a-InGaZnO4 (cooling rate 270 K/ps), In atom (bonded to 4 O; to 5 O without the defect; 3.24 Å from the defect) at an O vacancy holding two H (charge 0; as two H on metals; the missing O was bonded to 2 In and 2 Zn; nearest metals Zn at 1.8 Å, Zn at 2.0 Å, In at 2.2 Å, Ga at 3.4 Å and Ga at 3.5 Å) | r²SCAN (remark: such values missed their lab check, which had only other elements; a learned potential made the glass; includes a lasting rearrangement of the glass; the sign means little, as η is near 1) | nuclear quadrupole interaction constant C_Q(¹¹⁵In) -304 MHz | electric field gradient asymmetry parameter 0.91
loss of CH3* from Al(CH3)* to leave Al* on the Mo(110) facet | harmonic transition-state theory on r2SCAN+rVV10//rev-vdW-DF2 (remark: the same calculation in rev-vdW-DF2 missed its lab check on barriers; the saddle is mainly another motion than the bond's breaking) | log10 of the forward rate coefficient in s⁻¹ at 200 °C 4.3 | log10 of the forward rate coefficient in s⁻¹ at 300 °C 5.5 | log10 of the forward rate coefficient in s⁻¹ at 400 °C 6.3 | log10 of the reverse rate constant in s⁻¹ at 300 °C, per site at unit coverages 5.8
diffusion of the Al vacancy along the metastable form of the coincidence interface of NiAl(110) with N-terminated wurtzite AlN(000-1), surface cell ratio 8:11, misorientation 12.4°, ε1 = 3.7% and ε2 = -2.7% in AlN | GGA-PBEsol (remark: the same calculation in r2SCAN missed its lab check; an idealized interface; the clean interface may be only metastable) | segregation energy of the defect from the NiAl lattice interior (negative = trapped at the boundary) -1.34 eV
gas-phase reaction MoF6 + Si(NH2)(OSiH3)3 → Mo(NHSi(OSiH3)3)F5 + HF, second reactant: a molecular model of an amino group on oxide; surface modeled: silicon oxynitride | r2SCAN-D4//ωB97X-D3(BJ) (remark: not checked against measurements) | ΔHr(T = 298 K) 31.2 kJ mol⁻¹
gaseous MoCp(NH2)2⁺, triplet, cation of: diamido(cyclopentadienyl)molybdenum | PBE0-D3(BJ)//ωB97X-D3(BJ) (remark: a ground state's spin is unsure) | ΔE(triplet → singlet) excluding zero-point energy 0.34 eV
amorphous In-Ga-Zn oxide (In:Ga:Zn = 3:2:1), O atom (neighbours Ga at 1.87 Å (which has 5 O), Ga at 2.00 Å (5 O), In at 2.25 Å (6 O); 2.87 Å from the defect) at an O vacancy holding one H (charge 0; as H on metal; the missing O was bonded to 1 In, 1 Ga and 1 Zn; nearest metals Ga at 1.9 Å, In at 2.0 Å, Zn at 2.3 Å, In at 2.8 Å and Ga at 3.0 Å) | LAK on r2SCAN geometries (remark: a learned potential made the glass; it may ionize in a larger cell; this form is never the stable one in HSE06) | s-projected atomic spin population (PAW sphere) 0.005 electrons | p-projected spin density integrated over the atomic PAW sphere 0.036 electrons
bare TiN(100) surface, reaction MoO2Cl2 → MoO2Cl2* (between the inhibitors) at a full inhibitor layer of butylamine (bound by BuNH2 → C4H10N* + ½ H2; 5.6 per nm²), surface cell area 1.78 nm² | r2SCAN+rVV10 (remark: not checked against measurements) | adsorbed-product state energy with respect to the isolated reactants -3.09 eV
gaseous SiH2(OSiH3), name: dihydrido(siloxo)silicon | PBE0-D3(BJ)//ωB97X-D3(BJ) (remark: not checked against measurements) | vertical ionisation energy (VIE) 8.33 eV | adiabatic IP 7.17 eV | E(neutral) − E(anion) with both at the neutral equilibrium geometry 0.64 eV | adiabatic electron affinity Eea 1.40 eV | vertical electron detachment energy of the anion 2.16 eV
Zn_6 on clean monoclinic HfO2(-111), adsorption only, no surface reaction | rev-vdW-DF2 (remark: the same calculation in r2SCAN+rVV10 missed its lab check) | energy of the heaped or upright form less the flat-lying form -0.07 eV
H-elimination step SiH2N(C(CH3)(NCH3))(CH3)(ad) → SiHN(C(CH3)(NCH3))(CH3)(ad) + H(ad) on Ni(111) | rev-vdW-DF2 (remark: this method missed its lab check) | activation energy (Ea) relative to the adsorbed reactant state 0.06 eV
monoclinic ZrO2 (P21/c), La on Zr's site, charge -1, atom: O with 2 Zr at 1.98 to 2.10 Å and 1 La at 2.27 Å, 2.3 Å from the defect | r2SCAN ΔSCF (remark: such values missed their lab check) | O 1s core-level shift relative to the same site in the perfect crystal -0.49 eV | O 1s XPS chemical shift vs. the mean of all oxygen sites in the defect-free crystal -0.71 eV | O 1s initial-state CLS vs. the equivalent site in defect-free bulk -0.52 eV | screening contribution to the O 1s binding-energy shift with respect to the corresponding site in the pristine crystal 0.03 eV
amorphous In-Ga-Zn-O (In:Ga:Zn = 5:1:6), In atom (neighbours O at 2.11, 2.14, 2.16, 2.20, 2.26 and 2.28 Å; nearest metal Zn at 2.90 Å; 5.02 Å from the defect) at an O vacancy (charge +1; the missing O was bonded to 1 In, 1 Ga and 1 Zn; nearest metals Zn at 1.7 Å, Ga at 1.9 Å, In at 2.7 Å, Zn at 3.3 Å and Zn at 3.3 Å) | HSE06 on r2SCAN geometries (remark: not checked against measurements; a learned potential made the glass; it may ionize in a larger cell; this method's Ga and In couplings were 30 to 70% too small in two measured radicals; the isotropic part lacks core polarization; this form is never the stable one in HSE06) | isotropic part of the ¹¹⁵In hyperfine tensor 84.0 MHz | principal value of A(¹¹⁵In) with the smallest magnitude 79.9 MHz | intermediate-magnitude principal value of the ¹¹⁵In hyperfine tensor 80.2 MHz | ¹¹⁵In HFCC (largest-magnitude principal component) 92.0 MHz
amorphous In-Ga-Zn oxide (In:Ga:Zn = 1:3:2), O atom (bonded to 1 In, 1 Ga and 1 Zn; 2.84 Å from the defect) at interstitial H (charge +1; as a hydroxyl; nearest metals Zn at 2.4 Å, Zn at 2.5 Å, In at 2.6 Å, Zn at 2.7 Å and Zn at 3.0 Å) | HSE06 on r2SCAN geometries (remark: such values missed their lab check; a learned potential made the glass; the sign means little, as η is near 1) | C_Q(¹⁷O) 4.90 MHz
tetragonal (P42/nmc) phase of ZrO2 doped with Mg on 3.12% of cation sites, with 1.56% of the O sites vacant for charge compensation, film constrained in plane to the (111) net of the polar phase, biaxially strained by +3%, own lowest-energy orientation, alloy modeled by one Zr31MgO63 SQS | r2SCAN+rVV10 (remark: this method missed its lab check; the polar phase is strongly distorted; the tetragonal cell is distorted, and is tetragonal only on average) | energy above the polar Pca2_1 film -11.0 meV per formula unit
AlN (wurtzite), Ca content 25% and Ta content 12.5% of cation sites, 0 GPa, one Al30Ca12Ta6N48 quasirandom supercell, lowest of the unconstrained ferroelectric switching paths found, 48 formula units | LDA (remark: not checked against measurements) | polarization switching barrier 53.7 meV per formula unit
Ru(0001) (bare) versus SiOCH, represented by methylated amorphous SiO2 with 2.8 Si–CH3 and 1.4 OH per nm², initial uptake of tricarbonyl(2,3-dimethylbutadiene)ruthenium after the inhibitor butanal (100 Pa; a full layer wherever it stays), precursor pressure of 10 Pa | transition-state theory on rev-vdW-DF2//r2SCAN+rVV10 (no better than guessing on published processes) (remark: this method missed its lab check on sticking probabilities; first steps on ideal surfaces, not a film's selectivity; one patch of a glass that a learned potential made; the limits are for a further step that takes 1 s or no time; the slab may have a lower form; this approach missed its lab check on selectivity; uptake on Ru(0001) may be too high; uptake on SiOCH may be too low) | lower limit of the common logarithm of the Ru(0001)-to-SiOCH uptake-rate ratio at 250 °C -3.3 | lower limit of the common logarithm of the Ru(0001)-to-SiOCH uptake-rate ratio at 350 °C -3.6 | upper bound on log10 of the uptake-rate ratio, Ru(0001) to SiOCH, at 250 °C -0.8 | upper bound on log10 of the uptake-rate ratio, Ru(0001) to SiOCH, at 350 °C -1.2